First-principles data

Crystal	Space group	Case	Method	Result
InAuS3	Cc	-1.5% biaxial strain in the (001) plane	PET-OMAD-S (machine-learned potential)	volume 22.8 Å³ per atom
Li2TaNbO6	Amm2	+3% biaxial strain in the (100) plane	GW (G0W0@PBEsol)	calculated band gap 5.80 eV